Calculated properties

PBE gives MgZnO$_2$ (No. 115) ((001) plane strained biaxially by -2%) a lowest optical phonon at the zone centre (negative if imaginary) of 170.3 cm⁻¹ and a mean electronic relative permittivity of 3.746.
PET-OMat-S (machine-learned potential) gives W$_2$Ru$_3$ (No. 166) a lowest optical phonon at the zone centre (negative if imaginary) of 59.43 cm⁻¹.
PET-OMAD-S (machine-learned potential) gives HfZrC$_2$ (No. 123) a lowest optical phonon at the zone centre (negative if imaginary) of 162.8 cm⁻¹.
PET-OMat-S+D3(BJ) (machine-learned potential) predicts that GaB3N2P2 (Imm2) has a lowest optical phonon at the zone centre (negative if imaginary) of 22.19 cm⁻¹.
MACE-MPA-0 (machine-learned potential) predicts that NaCl-type tin monophosphide (ε = -4.5% along [001], all other strain components zero) has a lowest optical phonon at the zone centre (negative if imaginary) of 99.68 cm⁻¹.
PBE predicts that Co$_2$PBr (No. 187) ((0001) plane strained biaxially by -1%) has a lowest optical phonon at the zone centre (negative if imaginary) of 31.82 cm⁻¹.
PBEsol predicts that ThAu$_2$Al$_2$ (No. 129) ((110) plane strained biaxially by +0.75%) has a lowest optical phonon at the zone centre (negative if imaginary) of 52.98 cm⁻¹.
PET-MAD-S 1.6 (machine-learned potential) gives GaAlN2 (P3m1) a lowest optical phonon at the zone centre (negative if imaginary) of 190.6 cm⁻¹.
PET-OMat-S+D3(BJ) (machine-learned potential) predicts that CdHgTe$_2$ (No. 156) ((0001) plane strained biaxially by -1%) has a lowest optical phonon at the zone centre (negative if imaginary) of 19.56 cm⁻¹.
PBE gives Al$_2$NP (No. 156) a lowest optical phonon at the zone centre (negative if imaginary) of 148.8 cm⁻¹.
In the lab, SiO2 (P3221) shows an electronic permittivity of 2.4 (α-quartz), a refractive index of 1.544 (quartz, optical frequencies) and a size of the birefringence of 0.009 (quartz, amethyst quartz). r2SCAN gives α-quartz silica a lowest optical phonon at the zone centre (negative if imaginary) of 129.6 cm⁻¹, a mean electronic relative permittivity of 2.380, a long-wavelength refractive index (mean over directions) of 1.543 and a birefringence (extraordinary less ordinary index) of 0.009.
MACE-MPA-0 (machine-learned potential) gives Li2In2SSe3 (C2) a lowest optical phonon at the zone centre (negative if imaginary) of 65.55 cm⁻¹.
PET-OMat-S (machine-learned potential) gives TiTaGe$_2$Si$_2$ (No. 22) a lowest optical phonon at the zone centre (negative if imaginary) of 126.4 cm⁻¹.
MACE-MPA-0 (machine-learned potential) gives In$_5$P$_3$As$_2$ (No. 119) a lowest optical phonon at the zone centre (negative if imaginary) of 47.71 cm⁻¹.
PBEsol gives SiGe (No. 119) ((001) plane strained biaxially by -2.4%) (remark: doubtful) a lowest optical phonon at the zone centre (negative if imaginary) of 70.21 cm⁻¹.
vdW-DF-cx predicts that NaAlSi (No. 129) has a lowest optical phonon at the zone centre (negative if imaginary) of 111.8 cm⁻¹.
rigid-ion Morse (force field) gives ZrGeSiO$_6$ (No. 3) a lowest optical phonon at the zone centre (negative if imaginary) of -39.01 cm⁻¹.
GFN1-xTB (tight binding) predicts that vanadium nitride (No. 194) ((0001) plane strained biaxially by -0.5%) has a lowest optical phonon at the zone centre (negative if imaginary) of 195.5 cm⁻¹.
PBEsol gives indium phosphide (ε = -2.25% along [110], all other strain components zero) a lowest optical phonon at the zone centre (negative if imaginary) of 302.2 cm⁻¹.
PBE predicts that Sr6CN2S (P4/mmm) has a lowest optical phonon at the zone centre (negative if imaginary) of -159.3 cm⁻¹.
PBEsol predicts that SnGeSi4 (Imm2) has a lowest optical phonon at the zone centre (negative if imaginary) of 71.56 cm⁻¹.
PET-OMat-S (machine-learned potential) predicts that Zr$_2$FeAu$_3$ (No. 166) has a lowest optical phonon at the zone centre (negative if imaginary) of -51.05 cm⁻¹.
r2SCAN+D3(BJ) gives 3R-tantalum disulfide (pressurized to 2 GPa) a lowest optical phonon at the zone centre (negative if imaginary) of 238.6 cm⁻¹.
r2SCAN gives In$_4$PN$_3$ (No. 215) a lowest optical phonon at the zone centre (negative if imaginary) of 97.36 cm⁻¹.
PBE+D3(BJ) gives HfPtS$_4$ (No. 10) a lowest optical phonon at the zone centre (negative if imaginary) of -83.30 cm⁻¹.
LDA gives antifluorite potassium oxide (ε_[111] = +0.8%, uniaxial) a lowest optical phonon at the zone centre (negative if imaginary) of 163.2 cm⁻¹.
LDA predicts that nickel disilicide (No. 225) has a lowest optical phonon at the zone centre (negative if imaginary) of 313.2 cm⁻¹.
PBE gives BaSbCl (No. 9) a lowest optical phonon at the zone centre (negative if imaginary) of 24.12 cm⁻¹.
PET-OMAD-S (machine-learned potential) predicts that PbHgSeTe (No. 25) has a lowest optical phonon at the zone centre (negative if imaginary) of 14.46 cm⁻¹.
MACE-MPA-0 (machine-learned potential) gives PdIrSi$_2$ (No. 11) a lowest optical phonon at the zone centre (negative if imaginary) of 78.54 cm⁻¹.
rVV10 predicts that PbSiCSn (No. 160) has a lowest optical phonon at the zone centre (negative if imaginary) of 29.74 cm⁻¹.
PET-OMAD-S (machine-learned potential) gives In$_2$GaPAs$_2$ (No. 156) a lowest optical phonon at the zone centre (negative if imaginary) of 40.28 cm⁻¹.